Calculated properties

Task: estimate the B3LYP-D4/C-PCM with no outer waters result for In(C₆H₅O)(H₂O)₅²⁺ (aq) (octahedral, singlet, ligand bound by 1 phenolic O; ligand, in any protonation state: phenolate).
Answer: bond length from In to the ligand's phenolic O 2.066 Å, shortest bond length from In to water 2.216 Å and longest bond length from In to water 2.244 Å